With PBE, we obtain for B2 NiAl (110) (thickness t = 10.2 Å) an avg. NN distance rNN of 2.470 Å, a slab thickness d between the centres of the outermost atoms of 8.349 Å and a minimum interatomic distance of 2.424 Å.
Calculations on 3R-LaCuO₂ (10-10) (thickness t = 6.7 Å) with r2SCAN+D4 yield a conduction band minimum below the vacuum level of 3.48 eV.
With r²SCAN, we obtain for a neutral oxygen vacancy defect (site 1 of 2) in cubic SiO₂ (space group P2₁3) (24 atoms/cell) (remark: doubtful) a maximum host-atom displacement of 0.880 Å.
Calculations on tetragonal Y₂O₂Te (100) (space group I4/mmm) (thickness t = 3.9 Å) with r²SCAN yield a calculated electronic band gap of 1.57 eV.
Calculations on a 2D form of γ-HAlO₂ (space group Cmc2₁) (1L) with PBE+D3 yield a cleaving energy of 1.15 J/m².
With PBEsol, we obtain for the (010) surface of GaAl2Sb3 (space group Cm) (6.5 Å film) a work function φ of 4.84 eV.
With r²SCAN, we obtain for triclinic Al₃GaP₃As (space group P1) a volume of 21.1 Å3/atom.
Calculations on the (0001) surface of α-quartz GeO2 (space group P3221) (7.6 Å film) with LDA (remark: doubtful: it includes the strain energy of another functional's geometry) yield a surface energy γ of 1.01 J/m².
With PBE, we obtain for the (11-20) surface of Cr2CO (space group P-6m2) (6.8 Å film) (remark: doubtful) an avg. NN distance rNN of 1.959 Å, a slab thickness d between the centres of the outermost atoms of 5.426 Å and a minimum interatomic distance of 1.916 Å.
With HSEsol, we obtain for a neutral In vacancy in InAl3O6 (space group R3) (40-atom cell) a calculated widest band gap in the vicinity of the Fermi level of 3.542 eV, a calculated energy gap between occupied and unoccupied states of 0.796 eV, a net spin magnetic moment per cell of 3 μ_B and a maximum local spin moment of 0.626 μ_B.
Calculations on a neutral zinc antisite on the magnesium site (site 2 of 3) in orthorhombic Mg₅ZnO₆ (space group Cmmm) (supercell size: 24 atoms, reference: pure elements) with PBE+D4 (remark: doubtful: it includes the strain energy of another functional's geometry) yield a formation energy of 2.57 eV.
Calculations on orthorhombic KScBr₄ (space group Cmmm) with HSE06 yield a calculated direct gap Eg,dir of 3.782 eV.